First-principles data

Q: What does r²SCAN give for interstitial H near the interface of SiO2 on Si(001) under 1.5% biaxial compression (0.5 Å into the amorphous SiO2 from interface 1, bonded to 1 Si at charge +1, bonded to 1 Si at charge -1) (remark: one site in one model; shallow levels aren't counted)?
A: The thermodynamically stable charge state across the entire band gap of Si is 1 e.

Q: What does harmonic transition-state theory on r²SCAN+rVV10//rev-vdW-DF2 give for the dissociation of adsorbed C2H2 into adsorbed CHC and H on Al/Ni-terminated NiAl(110) with 3.2 preadsorbed I atoms per nm² (0.94 nm² cell) (remark: the same calculation in rev-vdW-DF2 missed its lab check on clean surfaces' barriers; the barrier may be too high, as the path starts above the reactants' lowest state)?
A: The decadic logarithm of the forward rate coefficient in s⁻¹ at 200 °C is -2.2, the decadic logarithm of the forward rate coefficient in s⁻¹ at 300 °C is 0.5, the decadic logarithm of the forward rate coefficient in s⁻¹ at 400 °C is 2.5 and the lg(k_rev/s⁻¹) at 300 °C, site-normalised, unit coverages is 3.1.

Q: What does scalar-relativistic r²SCAN give for a single gas-phase pair of neutral Sb atoms (lowest electronic state found, the interaction energy over the bare nuclei's repulsion) (remark: not checked against measurements)?
A: The screening function χ at an internuclear separation of 2.4 Å is -0.000172.

Q: What does ωB97X-D3(BJ) give for gaseous O2⁺ (doublet, cation of: oxygen)?
A: The Hirshfeld (stockholder) charge of each O atom is 0.50 e and the Hirshfeld atomic spin population of each O is 0.50.

Task: estimate the BEEF-vdW on rescaled rev-vdW-DF2 geometries result for Ge in place of one Mo atom 0.6 Å below the Si-terminated Mo3Si(110) surface (remark: the same calculation in rev-vdW-DF2 missed its lab check on pure metals).
Answer: E_sub (Ge replacing Mo, solid Ge and Mo as references) 1.04 eV and ΔE_seg (this site minus the equivalent site at 4.1 Å depth) -0.69 eV

Task: estimate the rev-vdW-DF2//r²SCAN+rVV10 result for AlEt3 adsorbed on Si(111), with one H on each top Si atom (coverage 0.87 per nm², intact) (remark: not checked against measurements; counts from the monomer, though the vapour can be largely dimers).
Answer: adsorption energy, defined as E(adsorbate/surface) − E(surface) − E(free adsorbate) -0.59 eV

Q: What does DD-PBE0 give for the N-for-O substitution in amorphous In-Zn oxide with 1 In to every 2 Zn (at an O site originally bonded to Zn at 1.95 Å, Zn at 1.98 Å, In at 2.17 Å, In at 2.28 Å) (remark: a learned potential made the glass; not checked against measurements, and a related check on crystals missed; a single hole may be bound too weakly; one site in one model)?
A: The (0/+1) charge transition level below the CBM is 0.90 eV, the (−1/0) charge transition level below the CBM is 0.43 eV, the (0/+1) charge transition level above the VBM is 1.81 eV and the (−1/0) charge transition level above the VBM is 2.27 eV.

Q: What does B2GP-PLYP-D3(BJ)//ωB97X-D3(BJ) give for gaseous Zn(acac)2 (name: bis(acetylacetonato)zinc) (remark: not checked against measurements)?
A: The vertical ionization potential is 8.51 eV, the adiabatic IP is 8.00 eV, the EA_adiab is -0.03 eV and the anion VDE is 0.30 eV.